Calculated properties

| compound | space group | system | theory | remark | result |
|---|---|---|---|---|---|
| free-standing (001) slab of antipolar orthorhombic (Pbca) ZrO$_{2}$ with 6 cation layers | - | orientation given for a 10.1 × 5.3 × 5.1 Å bulk cell, each surface carrying 2 adsorbed H$_{2}$O per 53 Å² | one-shot HSE06 on r2SCAN+rVV10 orbitals and geometries | not checked against measurements; sensitive to the arrangement of H; the k-mesh can miss a band edge | E$_{ea}$ relative to the bulk conduction-band edge (mean of both sides) 1.63 eV |
| coherent epitaxial Zn film on Ta(110) | - | 1 ML coverage | r2SCAN+rVV10 | - | electron work function 4.51 eV; shortest distance between the first layer and substrate Ta atoms 2.70 Å; net atomic charge from Bader analysis, per first-layer atom -0.23 e; abs(μ$_{spin}$) per atom (Hirshfeld, top layer) 0.00 μB |
| wurtzite-type AlN with calcium substituted on 25% and silicon on 25% of the cation sites | - | cell and ions relaxed to zero stress, one Al$_{24}$Ca$_{12}$Si$_{12}$N$_{48}$ SQS cell, single ferroelectric domain | DFT-PBEsol | the same calculation in r2SCAN+rVV10 missed its lab check | piezoelectric modulus d$_{31}$ -3.7 pm/V; piezoelectric modulus d$_{15}$ -2.5 pm/V |
| cubic Mo | Im-3m | diffusion of interstitial B | r2SCAN + harmonic transition-state theory | this method missed its lab check on diffusivities | log10 of the diffusion coefficient in m²/s at 100 °C -23.7; log10 of the diffusion coefficient in m²/s at 400 °C -16.1; log10 of the diffusion coefficient in m²/s at 800 °C -12.5; effective activation energy of diffusivity, −k$_{B}$ d(ln D)/d(1/T), at 400 °C 1.27 eV; common logarithm of the diffusion frequency factor D₀ in m²/s at 400 °C -6.6 |
| appearance of H⁺ from gaseous SiHCl under electron impact (co-products: SiCl + 2 e⁻) | - | - | CCSD(T)//ωB97X-D3(BJ) | not checked against measurements | thermochemical threshold at 0 K 16.70 eV |
| Ga(NH$_{2}$)⁺ + NH$_{2}$ + 2e⁻ channel in electron ionization of gas-phase Ga(NH$_{2}$)$_{2}$ | - | - | r2SCAN-D4//ωB97X-D3(BJ) | not checked against measurements | thermochemical threshold at 0 K 10.20 eV |
| gaseous hafnium tetraiodide (HfI4) | - | I atom (bonded to Hf; one of 4 alike), isolated molecule | PBEsol ΔSCF on r2SCAN+rVV10 geometries | its lab check passed, but lacked some of these elements | I 3d5/2 XPS binding energy on the vacuum scale with single-line experimental calibration 626.32 eV; I 3d5/2 core-level shift (CLS) from the line of I bound to H in gas-phase HI -1.24 eV |
| clean (100) surface of MgO | - | surface Mg atom (bonded to 5 O, and to Cl of the adsorbate; 0.1 Å above the adsorbate-free surface's top heavy atom; one of 3 alike) beside intact adsorbed Si2Cl6, surface concentration Γ = 0.71 nm⁻² | r2SCAN on r2SCAN+rVV10 geometries | a bond of the surface opens | ground-state Bader charge of Mg 1.68 e; atoms-in-molecules (AIM) charge on Mg with the core vacancy present and its charge counted 2.27 e; difference between the highest and lowest initial-state Mg 2p3/2 shifts of like atoms 0.19 eV |
| gaseous pyrazine | - | - | CCSD(T)//ωB97X-D3(BJ) | not checked against measurements; more diffuse functions might bind the anion more; the ion is at best metastable | vertical detachment energy (VDE) of the anion 0.03 eV |
| β-Si3N4(0001) with 6.0 OH and 6.0 NH per nm² | - | reaction O-H* + HfI4 → O-HfI3* + HI, 1.50 nm² cell | r2SCAN+rVV10 | this method missed its lab check on barriers; a lower path may exist; includes a surface proton's move; the slab has a lower form | reaction barrier from the adsorbed state 1.70 eV |
| H atom transfer from adsorbed SiHI to the Si-terminated (112) surface of tetragonal WSi$_{2}$, leaving SiI* | - | - | harmonic transition-state theory on r2SCAN+rVV10//rev-vdW-DF2 | the same calculation in rev-vdW-DF2 missed its lab check on barriers; the barrier may be too low, as DFT didn't follow the whole path | base-10 logarithm of the forward reaction rate constant in s⁻¹ at 200 °C 6.4; base-10 logarithm of the forward reaction rate constant in s⁻¹ at 300 °C 7.5; base-10 logarithm of the forward reaction rate constant in s⁻¹ at 400 °C 8.3; log10 k$_{b}$ (s⁻¹ per site, unit coverages) at 300 °C 5.6 |
| the gas-phase oxidative addition Rh(C2H4)2(acac) + HCl → RhH(C2H4)2(acac)Cl | - | acac: acetylacetonate | transition-state theory with Eckart tunneling on PBE0-D3(BJ)//ωB97X-D3(BJ) | the same calculation in ωB97M-V missed its lab check on rates; may be far slower at low pressure | log10 rate constant (cm3 molecule-1 s-1, 100 °C, high-P limit) -21.1; log10 rate constant (cm3 molecule-1 s-1, 200 °C, high-P limit) -19.3; log10 rate constant (cm3 molecule-1 s-1, 300 °C, high-P limit) -18.2; log10 rate constant (cm3 molecule-1 s-1, 400 °C, high-P limit) -17.4 |
| gas-phase ion-pair formation e⁻ + Zr(NMe2)4 → Zr(NMe2)3⁺ + NMe2⁻ + e⁻ | - | - | r2SCAN-D4//ωB97X-D3(BJ) | not checked against measurements | thermochemical threshold at 0 K 8.26 eV |
| the gas-phase dissociation B(CH2Ph)Cl2 → B(CH2Ph)Cl + Cl | - | - | B2GP-PLYP-D3(BJ)//ωB97X-D3(BJ) | not checked against measurements | 0 K bond dissociation energy 5.16 eV |
| amorphous ternary oxide containing indium and zinc in a mole ratio of 1 to 5 | - | In atom (neighbours O at 2.10, 2.13, 2.18, 2.25 and 2.30 Å; H at 2.05 Å; nearest metal Zn at 2.72 Å; 2.05 Å from the defect) at interstitial H (charge 0; as H on metal; nearest metals Zn at 1.8 Å, In at 2.0 Å, Zn at 2.8 Å, Zn at 2.9 Å and Zn at 3.0 Å) | DFT-r2SCAN | a learned potential made the glass; the structure isn't a minimum in HSE06; this form is never the stable one in HSE06 | spin-up minus spin-down s-electron count in the atomic PAW sphere -0.007 electrons; p-orbital spin population in the atom's PAW sphere 0.012 electrons; d component of the site-projected spin magnetisation (PAW sphere) 0.016 electrons |
| In-Ga-Zn oxide (amorphous, 2:1:1 metal atomic ratio) | - | In atom (bonded to 6 O; 3.40 Å from the defect) at interstitial H (charge -1; as a hydroxyl; nearest metals Zn at 2.4 Å, Zn at 2.5 Å, In at 2.6 Å, In at 2.8 Å and In at 3.0 Å) | LAK on r2SCAN geometries | such values missed their lab check, which had only other elements; a learned potential made the glass; metals trap two of the electrons, and in HSE06 such forms are almost never as stable as charge +1 | C_Q (e²qQ/h) of ¹¹⁵In -152 MHz |